| compound | space group | functional | effective mass of electrons [m₀] |
|---|---|---|---|
| SrPtO3 | Cmcm | N12 | 1.37 |
| GeMg2O4 | Fddd | PBEsol | 0.33 |